DFT results

Task: estimate the ωB97M-V//ωB97X-D3(BJ) result for gaseous MoCl3(PMe3) (name: trichloro(trimethylphosphine)molybdenum) (remark: a ground state's spin is unsure).
Answer: E$_{el}$(doublet) − E$_{el}$(quartet) 0.04 eV

Q: What does B2GP-PLYP-D3(BJ)//ωB97X-D3(BJ) give for gaseous Ru(CO)⁺ (quartet, cation of: carbonylruthenium) (remark: the doublet is spin-contaminated, so the true gap may differ much)?
A: The E$_{el}$(doublet) − E$_{el}$(quartet) is 0.53 eV.

Q: What does r2SCAN-D4//ωB97X-D3(BJ) give for gaseous MoOS⁻ (quartet, anion of: oxosulfidomolybdenum) (remark: the doublet is spin-contaminated, so the true gap may differ much)?
A: The E$_{el}$(doublet) − E$_{el}$(quartet) is 0.39 eV.

Q: What does ωB97M-V//ωB97X-D3(BJ) give for gaseous MoH2F2⁻ (quartet, anion of: difluorodihydridomolybdenum) (remark: a ground state's spin is unsure)?
A: The E$_{el}$(doublet) − E$_{el}$(quartet) is 0.06 eV.

Q: What does ωB97M-V//ωB97X-D3(BJ) give for gaseous Ti(OH) (name: hydroxotitanium) (remark: the doublet is spin-contaminated, so the true gap may differ much; a ground state's spin is unsure)?
A: The E$_{el}$(doublet) − E$_{el}$(quartet) is 0.05 eV.

Q: What does r2SCAN-D4//ωB97X-D3(BJ) give for gaseous Fe(CO)3(NMe3)⁺ (quartet, cation of: tricarbonyl(trimethylamine)iron) (remark: a ground state's spin is unsure)?
A: The E$_{el}$(doublet) − E$_{el}$(quartet) is -0.15 eV.

Q: What does ωB97M-V//ωB97X-D3(BJ) give for gaseous WO(OMe) (name: methoxooxotungsten) (remark: the doublet is spin-contaminated, so the true gap may differ much)?
A: The E$_{el}$(doublet) − E$_{el}$(quartet) is 0.30 eV.

Q: What does ωB97M-V//ωB97X-D3(BJ) give for gaseous WSCl (name: chlorosulfidotungsten) (remark: the doublet is spin-contaminated, so the true gap may differ much)?
A: The E$_{el}$(doublet) − E$_{el}$(quartet) is 0.43 eV.

Task: estimate the ωB97M-V//ωB97X-D3(BJ) result for gaseous NbMe3⁻ (quartet, anion of: trimethylniobium) (remark: the doublet is spin-contaminated, so the true gap may differ much).
Answer: E$_{el}$(doublet) − E$_{el}$(quartet) 0.35 eV

Q: What does ωB97M-V//ωB97X-D3(BJ) give for gaseous Ta(OMe)⁺ (quartet, cation of: methoxotantalum) (remark: the doublet is spin-contaminated, so the true gap may differ much; a ground state's spin is unsure)?
A: The E$_{el}$(doublet) − E$_{el}$(quartet) is 0.04 eV.

Task: estimate the ωB97M-V//ωB97X-D3(BJ) result for gaseous Ti(OMe) (name: methoxotitanium) (remark: the doublet is spin-contaminated, so the true gap may differ much; a ground state's spin is unsure).
Answer: E$_{el}$(doublet) − E$_{el}$(quartet) -0.06 eV

Q: What does B2GP-PLYP-D3(BJ)//ωB97X-D3(BJ) give for gaseous ZrCp(OH)⁻ (quartet, anion of: (cyclopentadienyl)(hydroxo)zirconium) (remark: a ground state's spin is unsure)?
A: The E$_{el}$(doublet) − E$_{el}$(quartet) is 0.03 eV.

Q: What does PBE0-D3(BJ)//ωB97X-D3(BJ) give for gaseous WO(NMe2) (name: (dimethylamido)oxotungsten) (remark: the doublet is spin-contaminated, so the true gap may differ much)?
A: The E$_{el}$(doublet) − E$_{el}$(quartet) is 0.31 eV.

Q: What does r2SCAN-D4//ωB97X-D3(BJ) give for gaseous Fe(PF3)3⁻ (quartet, anion of: tris(trifluorophosphine)iron) (remark: a ground state's spin is unsure)?
A: The E$_{el}$(doublet) − E$_{el}$(quartet) is 0.05 eV.

Q: What does PBE0-D3(BJ)//ωB97X-D3(BJ) give for gaseous MoO(OEt) (name: ethoxooxomolybdenum) (remark: the doublet is spin-contaminated, so the true gap may differ much)?
A: The E$_{el}$(doublet) − E$_{el}$(quartet) is 0.59 eV.

Q: What does r2SCAN-D4//ωB97X-D3(BJ) give for gaseous TaBr⁺ (quartet, cation of: tantalum monobromide) (remark: the doublet is spin-contaminated, so the true gap may differ much)?
A: The E$_{el}$(doublet) − E$_{el}$(quartet) is 0.32 eV.

Task: estimate the B2GP-PLYP-D3(BJ)//ωB97X-D3(BJ) result for gaseous RhClBr2⁺ (quartet, cation of: dibromochlororhodium) (remark: a ground state's spin is unsure; the ion may have a lower form).
Answer: E$_{el}$(doublet) − E$_{el}$(quartet) 0.24 eV

Q: What does ωB97M-V//ωB97X-D3(BJ) give for gaseous Mo(O)HCl⁺ (quartet, rearranged, cation of: chlorohydridooxomolybdenum)?
A: The E$_{el}$(doublet) − E$_{el}$(quartet) is 0.55 eV.

Task: estimate the r2SCAN-D4//ωB97X-D3(BJ) result for gaseous Ru(CO)(N2)⁺ (quartet, cation of: carbonyl(dinitrogen)ruthenium).
Answer: E$_{el}$(doublet) − E$_{el}$(quartet) 0.13 eV

Task: estimate the B2GP-PLYP-D3(BJ)//ωB97X-D3(BJ) result for gaseous Ru(PMe3)⁺ (quartet, cation of: (trimethylphosphine)ruthenium) (remark: the doublet is spin-contaminated, so the true gap may differ much).
Answer: E$_{el}$(doublet) − E$_{el}$(quartet) 0.59 eV

Task: estimate the ωB97M-V//ωB97X-D3(BJ) result for gaseous Fe(C4H6)(CO)⁻ (quartet, anion of: (butadiene)(carbonyl)iron) (remark: the doublet is spin-contaminated, so the true gap may differ much).
Answer: E$_{el}$(doublet) − E$_{el}$(quartet) 0.36 eV

Q: What does r2SCAN-D4//ωB97X-D3(BJ) give for gaseous MoH4⁺ (quartet, rearranged, cation of: molybdenum tetrahydride) (remark: the doublet is spin-contaminated, so the true gap may differ much)?
A: The E$_{el}$(doublet) − E$_{el}$(quartet) is 0.32 eV.

Task: estimate the B2GP-PLYP-D3(BJ)//ωB97X-D3(BJ) result for gaseous MoF2(OH) (name: difluoro(hydroxo)molybdenum) (remark: the doublet is spin-contaminated, so the true gap may differ much).
Answer: E$_{el}$(doublet) − E$_{el}$(quartet) 0.64 eV

Q: What does B2GP-PLYP-D3(BJ)//ωB97X-D3(BJ) give for gaseous Zr(SH) (name: (sulfanyl)zirconium) (remark: the doublet is spin-contaminated, so the true gap may differ much; a ground state's spin is unsure; the neutral has a lower form)?
A: The E$_{el}$(doublet) − E$_{el}$(quartet) is 0.05 eV.

Task: estimate the PBE0-D3(BJ)//ωB97X-D3(BJ) result for gaseous WOI (name: iodooxotungsten) (remark: the doublet is spin-contaminated, so the true gap may differ much).
Answer: E$_{el}$(doublet) − E$_{el}$(quartet) 0.58 eV

Q: What does PBE0-D3(BJ)//ωB97X-D3(BJ) give for gaseous TiClBr⁻ (quartet, anion of: bromochlorotitanium) (remark: a ground state's spin is unsure; the ion may have a lower form)?
A: The E$_{el}$(doublet) − E$_{el}$(quartet) is 0.20 eV.

Task: estimate the r2SCAN-D4//ωB97X-D3(BJ) result for gaseous Ru(acac)2⁺ (quartet, cation of: bis(acetylacetonato)ruthenium) (remark: an electronic state is unsure).
Answer: E$_{el}$(doublet) − E$_{el}$(quartet) 0.65 eV

Q: What does ωB97M-V//ωB97X-D3(BJ) give for gaseous RuBr2(CO)⁺ (quartet, cation of: dibromo(carbonyl)ruthenium) (remark: a ground state's spin is unsure)?
A: The E$_{el}$(doublet) − E$_{el}$(quartet) is 0.05 eV.

Task: estimate the r2SCAN-D4//ωB97X-D3(BJ) result for gaseous Nb(SH)2 (name: bis(sulfanyl)niobium) (remark: the doublet is spin-contaminated, so the true gap may differ much).
Answer: E$_{el}$(doublet) − E$_{el}$(quartet) 0.38 eV

Q: What does ωB97M-V//ωB97X-D3(BJ) give for gaseous FeI2(CO)2⁺ (quartet, rearranged, cation of: dicarbonyldiiodoiron) (remark: the doublet is spin-contaminated, so the true gap may differ much; spin-contaminated)?
A: The E$_{el}$(doublet) − E$_{el}$(quartet) is 0.50 eV.

Task: estimate the r2SCAN-D4//ωB97X-D3(BJ) result for gaseous TiCl(NH3) (name: amminechlorotitanium) (remark: a ground state's spin is unsure).
Answer: E$_{el}$(doublet) − E$_{el}$(quartet) 0.36 eV

Q: What does B2GP-PLYP-D3(BJ)//ωB97X-D3(BJ) give for gaseous WCp (name: (cyclopentadienyl)tungsten) (remark: the doublet is spin-contaminated, so the true gap may differ much; a ground state's spin is unsure; a structure keeps a stray imaginary mode)?
A: The E$_{el}$(doublet) − E$_{el}$(quartet) is 0.26 eV.